First-principles data

Task: estimate the RPBE on r²SCAN+rVV10 geometries result for single Ta atom on suspended 1H-MoS2 monolayer with a nearest opposite-face pair of S vacancies at 2% biaxial tension (remark: not checked against measurements; leaving the opening costs more).
Answer: energy barrier for passing through the monolayer from the landing site 2.75 eV

Q: What does r2SCAN give for one impact of a neutral 50 eV Ar atom on bare amorphous Al2O3 (at normal incidence, aim 0.1 Å from the highest Al, passing 0.10 Å from Al 0.5 Å beneath the top and 1.69 Å from O at the top, slab at T = 0 K) (remark: not checked against measurements; one trajectory, not a mean; a learned potential made the glass; too near zero to tell its sign)?
A: The net impact-induced energy change after slab relaxation, counting departed species at rest and taking the unimpacted slab plus free projectile as zero is 0.08 eV.

Q: What does HSE06 on r²SCAN geometries give for an O atom (bonded to 2 In and 2 Zn; 3.76 Å from the defect) at interstitial H (charge -1; as a hydroxyl; nearest metals Zn at 2.3 Å, Zn at 2.4 Å, In at 2.5 Å, Zn at 2.7 Å and Ga at 2.8 Å) in amorphous mixed oxide of indium, gallium and zinc in the atomic proportions 5:1:3 (remark: such values missed their lab check; a learned potential made the glass; the structure isn't a minimum in HSE06; it may ionize in a larger cell; metals trap two of the electrons, and in HSE06 such forms are almost never as stable as charge +1; includes a lasting rearrangement of the glass; the sign means little, as η is near 1)?
A: The C_Q(¹⁷O) is -1.60 MHz.

Q: What does r2SCAN give for AlAs (F-43m) (uniaxial tension along [111] superimposed on a constant hydrostatic pressure of 4 GPa, other stress components relaxed, stress and strain relative to the hydrostatic state)?
A: The true stress σ at a tensile strain of 1% is 1.49 GPa, the true stress σ at a tensile strain of 2.5% is 3.72 GPa, the true stress σ at a tensile strain of 5% is 7.32 GPa, the true stress σ at a tensile strain of 7.5% is 10.7 GPa, the true stress σ at a tensile strain of 10% is 13.8 GPa and the true stress σ at a tensile strain of 12.5% is 16.4 GPa.

Task: estimate the BEEF-vdW on rev-vdW-DF2 geometries result for an ordered monolayer of the silanetriol C7H10O3Si (O-H* + R-Si(OH)3 → O-Si(OH)2R* + H2O, R = benzyl) on β-Si3N4(0001) with 6.0 OH and 6.0 NH per nm² (2 molecules per nm², 1 per cell) (remark: this kind of calculation missed its lab check; such changes were mostly too negative; the silanes aren't cross-linked).
Answer: work function shift relative to the uncoated surface, from the vacuum potential step in the absence of band bending -0.78 eV

Task: estimate the r²SCAN+rVV10 result for the reaction Si-O + HCl → Si-Cl + H-O of one molecule with one Si-O bond in H-containing amorphous SiOCN (11 at.% H, simulated as Si40O40N18C10H14) (for one 1.66 Å bond taken as typical, with O (2-fold coordinated by Si, bond angle 120°) displaced from the attacked Si (coordinated to 2 O, 1 N and 1 C)) (remark: this method missed its lab check on reaction energies; the glass is a bond-switching model).
Answer: overall reaction energy from the free gas molecule and guest-free glass to the product (negative if downhill) 2.01 eV

Q: What does DD-r²SCAN + one-dimensional multiphonon theory with HSE06 coupling give for In on Ga's site next to interstitial H in wurtzite GaN (P63mc) (net spin 1 μB at charge 0 and 0 μB at charge -1, in a metastable form at charge 0) (remark: one charge is never the lowest (negative U); the pair isn't bound at some charges; such values missed their lab check badly, and real capture can be far faster)?
A: The direct nonradiative multiphonon electron capture cross section at T = 300 K, initial charge state 0 is 1.2e-14 cm².

Q: What does HISS give for a-InGaZnO4 (cooled at 3 K/ps) with interstitial F (mean value over the sites) (remark: a learned potential made the glass; not checked against measurements; a lower hop is often missed; one hop doesn't show how mobile it is)?
A: The smallest single-hop migration energy barrier for F at charge -1 is 1.03 eV.

Task: estimate the r2SCAN result for hafnium impurity atoms dissolved in IrO2 (P42/mnm) (element-rich limits at μ_i = μ_i(pure element) or where a vacancy formation energy reaches zero, other compounds neglected) (remark: this method missed its lab check; this route is in doubt).
Answer: equilibrium activation energy Q for diffusion via Ir vacancies in the Ir-rich limit, measured from its lowest-energy site 8.67 eV and equilibrium activation energy Q for diffusion via Ir vacancies in the O-rich limit, measured from its lowest-energy site 5.81 eV

Task: estimate the r²SCAN on HSE06 geometries result for a defect pair of sulfur substituting for nitrogen and zirconium substituting for aluminum in AlN (q = +1, S = 1/2, approximate Cs symmetry).
Answer: integrated spin density summed over all Al sites 0.17 electrons, integrated spin density summed over all N sites 0.19 electrons, integrated spin density summed over all S sites 0.07 electrons and integrated spin density summed over all Zr sites 0.57 electrons

Q: What does r²SCAN with half a core hole give for an O atom (neighbours In at 2.07 Å (which has 5 O), In at 2.16 Å (5 O), In at 2.21 Å (6 O), Zn at 2.37 Å (6 O)) in amorphous mixed oxide of indium, gallium and zinc in the atomic proportions 2:1:3 (quenched structure 2, no defects, broadening of 1 eV, energy axis shifted so the ZnO peak matches experiment) (remark: such values missed their lab check; a learned potential made the glass)?
A: The O K-edge onset energy (σ = 0.25 Mb) is 530.99 eV, the center of gravity of the O K-edge absorption from 528 to 548 eV is 538.15 eV, the O K-edge XAS peak position (1st of 3 peaks) is 533.6 eV, the energy of the 2nd of 3 peaks in the O K-edge XANES is 536.7 eV and the E_peak (O K-edge absorption, peak 3 of 3) is 539.2 eV.

Q: What does ωB97M-V//r²SCAN+rVV10 give for the ligand transfer Cl* + Sn(acac)2 → acac* + SnCl(acac), which hands acac to a top Mg atom (originally bonded to 5 Cl) on (10-14) facet of MgCl2 (surface area of 1.56 nm² per cell) (remark: r2SCAN+rVV10 missed its lab check on barriers; a lower path may exist; a more strongly bound state lies off this path)?
A: The max_(i<j) (E_j − E_i) along the reaction path, including desorption is 1.18 eV.

Task: estimate the ωB97M-V/C-PCM//B3LYP-D4 result for the silicon nitride wet-etch step in which aqueous HF with H3PO4 breaks the Si-N bond of the model cluster Si(NH2)3-NH2 (3 additional explicit water molecules, 1 M preassociated etchant, alternative associative pathway, not the lowest path found) (remark: this method missed its lab check; rough, as a constrained structure stands in for a saddle; ωB97M-V's Si-N barriers are far below those from measured etch rates).
Answer: free energy of activation ΔG_act (25 °C, max. rise from reactants or any prior minimum) 38.4 kJ/mol

Q: What does r2SCAN give for an In dangling bond (backed by two P and one O) with added F near the interface of Al2O3 on In-terminated InP(001) (0.3 Å into the InP from interface 2, the lower cation-terminated (001) face of InP against Al2O3) (remark: one site in one model; the defect moves or rebonds away from this site; the site was built around H, so may be tight; a lower structure may be missing; the passivant also bonds to other atoms; not checked against measurements)?
A: The energy change upon passivation, with atoms supplied by or released as F2 molecules and the Fermi energy at the center of the InP bandgap (negative when exothermic) is -4.06 eV and the passivation energy E_pass (HF in, 1/2 H2 out, negative = exothermic) at midgap Fermi level of InP is -1.24 eV.

Q: What does r²SCAN+rVV10 give for the etch step (*Ge)2GeBr2 + Br(g) → (*Ge)GeBr3 + *Ge• (Br• breaking the Ge-Ge back bond; once the site has reacted with 1 Br2) on Ge(100)-(2×1):Br with one Br on each dimer atom (surface area of 1.28 nm² per cell) (remark: includes the strain of a crowded layer; one ligand starts as a bridge to another atom; other bonds change too; without the halogen atom's spin-orbit coupling)?
A: The change in zero-point energy from the separated reactants to the product is 0.01 eV.

Q: What does r²SCAN+rVV10//rev-vdW-DF2 give for the reaction Rh(CH2CHCHCH2)(Cp)* + O* → Rh(cyclo[CCHCHCHCH])(CH2CHCHCH2)* + OH* on Rh(100) (remark: the same calculation in rev-vdW-DF2 missed its lab check; an adsorbate's ring lies on the surface, and has nearly left its metal; a lower path, on which other bonds change too, may exist)?
A: The ΔE‡ from the separately adsorbed reactants is 1.76 eV.

Task: estimate the r²SCAN+rVV10//rev-vdW-DF2 result for the reaction Al(N(CH3)2)Cl* → AlCl* + N(CH3)2* on Al-terminated Ni2Al3(10-11) (remark: the same calculation in rev-vdW-DF2 missed its lab check).
Answer: intrinsic activation energy of the surface step, from the adsorbed reactant 0.92 eV

Task: estimate the HSE06 on r²SCAN+rVV10 geometries result for antipolar o-HfO2 (Pbca) with 6.25% Gd cation substitution compensated by 1.56% vacancies on the O sublattice (on a (111) polar-phase template at +2% epitaxial strain, in its own energetically favored orientation, one Hf30Gd2O63 quasirandom configuration) (remark: not checked against measurements; 4f levels left out).
Answer: highest occupied state relative to that of the polar Pca2_1 film (anion alignment) -0.09 eV and conduction-band-minimum shift from the polar Pca21 film's value, anion-aligned 0.56 eV

Q: What does HSE06 give for rhenium substituting for hafnium in HfZrO4 (P21) (ordered alloy)?
A: The zero-phonon transition energy for hole capture by the q = 0 defect is 3.00 eV, the relaxation energy for hole capture in charge state 0 is 1.25 eV, the ⟨ħω⟩ (h⁺ capture, initial q = 0) is 65 meV, the lower bound on the HR factor for hole capture at charge 0 is 19.2, the classical barrier height E_b for nonradiative h⁺ capture at q = 0 is 0.62 eV and the luminescence peak if a centre of charge 0 captures a hole radiatively is 1.75 eV.

Q: What does PBEsol give for randomly placed Ti atoms on Ir sites in Ir (Fm-3m) (2.9 per 100 lattice sites)?
A: The typical Ti–Ti nearest-neighbor distance is 4.50 Å, the typical separation of Ti from its nearest Ir neighbour is 2.68 Å and the typical Ir–Ir nearest-neighbor distance is 2.69 Å.

Task: estimate the rev-vdW-DF2//r²SCAN+rVV10 result for S-substituted MgO(100) (0.7 O per nm² replaced, starting from the bare surface) (surface area of 1.41 nm² per cell).
Answer: surface-modification-induced change in vacuum level relative to the electrostatic potential at the slab center 0.44 eV

Q: What does ωB97M-V/SMD//B3LYP-D4 give for aqueous cleavage of the Si-P bond in Si(OH)3-PH2 (cluster model of phosphorus-doped silicon) by HF2⁻ (microsolvated by 3 extra waters, 1 mol/L etchant, associative route) (remark: this method missed its lab check)?
A: The electronic energy of the reactant complex relative to the isolated reactants is -61.1 kJ/mol, the electronic energy of the first transition state (Si-F bond formation) relative to the separated reactants is -21.0 kJ/mol, the relative electronic energy of the first intermediate (adduct, separated reactants = 0) is -44.8 kJ/mol, the E_el(TS2, Si–P cleavage) − E_el(separated reactants) is -13.7 kJ/mol, the electronic energy of the post-cleavage intermediate Int2 (new ligand on the central atom) relative to the separated-reactant asymptote is -36.1 kJ/mol and the third-step (H transfer) transition-state electronic energy relative to the reactants at infinite separation is -21.5 kJ/mol.

Task: estimate the PBEsol on rescaled r²SCAN geometries result for the Cu-F pair (Cu on Mo's site and F off-centre on a vacant Mo site) in Mo (Im-3m) (108-site supercell) (remark: not checked against measurements; may include binding to the vacancy beside F; the interaction reaches far, so further shells and periodic images may matter; only an order of magnitude, with no vibrational entropy).
Answer: common logarithm of the equilibrium pair formation constant at 100 °C (pairs over the product of unbound solutes, each normalised per host atom, at infinite dilution) 7.8 and common logarithm of the equilibrium pair formation constant at 400 °C (pairs over the product of unbound solutes, each normalised per host atom, at infinite dilution) 4.6

Task: estimate the DLPNO-CCSD(T)/CBS//B3LYP-D4 plus ωB97M-V/SMD solvation result for the acidic hydrolysis of the Si-Si bond of Si(SiH3)2F-SiH3 (Si cluster model) by H3O⁺(aq) (microsolvated by 3 extra waters, 1 mol/L etchant, associative route) (remark: this method missed its lab check; probably too high, as the hydronium must stay beside the bond).
Answer: reactant-complex free energy at 25 °C, referenced to the free reactants 37.9 kJ/mol, ΔG(TS2) vs. separated reactants (Si–Si cleavage, 2 H transfers, 25 °C) 184.7 kJ/mol and relative Gibbs energy of the post-reaction complex (25 °C, separated reactants as zero) -36.8 kJ/mol

Task: estimate the r²SCAN on r²SCAN+rVV10 geometries result for a C atom (in C2H5; bonded to 2 H and C, and to Al of the surface) of reacted GaEt3 (split into C4H10Ga (on Al) and C2H5 (on Al)) on clean (111) surface of aluminum (coverage 0.91 × 10¹⁴ cm⁻²) (remark: other products may be lower).
Answer: Bader charge on C in the ground state -0.62 e, atoms-in-molecules (AIM) charge on C with the core vacancy present and its charge counted -1.31 e and core-hole-induced increase in the adsorbate's Bader electron count (overestimates CT) 0.50

Q: What does LAK on r²SCAN geometries give for a Zn atom (bonded to 4 O; 3.63 Å from the defect) at an O vacancy holding one H (charge +1; as H on metal; the missing O was bonded to 4 Zn; nearest metals Zn at 2.0 Å, Zn at 2.0 Å, Zn at 2.9 Å, Zn at 2.9 Å and Zn at 3.3 Å) in amorphous In-Ga-Zn oxide (In:Ga:Zn = 1:3:6) (remark: such values missed their lab check; a learned potential made the glass)?
A: The ⁶⁷Zn quadrupolar coupling constant C_Q is -24.6 MHz.

Task: estimate the r2SCAN result for an O atom (bonded to 3 In; 3.33 Å from the defect) at interstitial H (charge -1; as a hydroxyl; nearest metals Ga at 2.4 Å, Ga at 2.5 Å, Ga at 2.5 Å, In at 2.9 Å and Ga at 3.2 Å) in a-InGaO (In:Ga = 1:2) (remark: such values missed their lab check; a learned potential made the glass; metals trap two of the electrons, and in HSE06 such forms are almost never as stable as charge +1).
Answer: C_Q(¹⁷O) 5.90 MHz and quadrupolar asymmetry 0.55

Task: estimate the transition-state theory on rev-vdW-DF2 on r²SCAN+rVV10 geometries result for one triplet O2 molecule in a-Zr2Al2O7 (remark: not checked against measurements; a learned potential made the glass; the search can miss sites where the gas takes an electron or reacts; for the intact gas, which may also react with the glass; may be too low, as a cell with no path isn't counted; uncertain by an order of magnitude or more; a real film may be far more permeable; in some cells the gas is partly an ion, which semilocal DFT favours, or some of the gas's spin passes to the glass, or a lower path may be missing).
Answer: common logarithm of the infinite-dilution permeability in mol m⁻¹ s⁻¹ Pa⁻¹ at T = 25 °C (median of 3 supercells) -89.6, common logarithm of the infinite-dilution permeability in mol m⁻¹ s⁻¹ Pa⁻¹ at T = 200 °C (median of 3 supercells) -62.2 and common logarithm of the infinite-dilution permeability in mol m⁻¹ s⁻¹ Pa⁻¹ at T = 400 °C (median of 3 supercells) -48.3

Task: estimate the HSE06 result for oxygen vacancy near the a-ZrO2/a-SiO2 interface (at a depth of 3.0 Å in amorphous ZrO2 from interface 2, 4-fold coordinated by Zr) (remark: one site in one model; the glass itself may hold the carrier; a lower structure may be missing; this method missed its lab check; includes rebonding).
Answer: mass-weighted distortion ΔQ (+2/0) 12.9 amu^½ Å

Q: What does r²SCAN+rVV10 give for the reaction SiH2CH3* → SiH2* + CH3* (decomposition of an adsorbed fragment; the group's CH3 moves to a surface Si atom that is two bonds from its site, and its Si atom bonds to a surface Si atom that is bonded to its site) at two neighbouring rebonded atoms at a step's foot (Si-SiH2CH3 and Si-H) on otherwise adsorbate-free Si(001)-(2×1) slab containing rebonded SB steps (A = 4.73 nm² per surface cell) (remark: a bare dimer is flat rather than buckled in some state; its electronic state is in doubt; the steps were kept buckled, though a level form with spins is lower in some methods)?
A: The zero-point correction to the activation barrier is -0.04 eV and the change in zero-point energy on reaction is 0.01 eV.

Q: What does HISS give for a near-interface V_Ga at Al2O3/GaN(0001) (at a depth of 0.8 Å in GaN, measured from interface 1 between its Ga face (0001) and Al2O3) (remark: one site in one model; includes a wider rearrangement of the stack; the same calculation in HSE06 missed its lab check)?
A: The thermodynamic charge-state transition energy (-2/-3) from the valence band top of GaN is 2.72 eV.

Q: What does HSE06 give for He(i) diffusion in rutile SnO2 (P42/mnm) (path: the lowest for long-range travel along one line, charge 0) (remark: not checked against measurements)?
A: The activation energy for migration is 0.11 eV, the ΔV_m (> 0 if the migration barrier rises under compression) is 0.6 Å^3, the dE_m/dε for in-plane biaxial strain, (001) plane (ε > 0 in tension) is -15 meV/% and the change in migration barrier per unit tensile strain, uniaxial stress along [100] is -3 meV/%.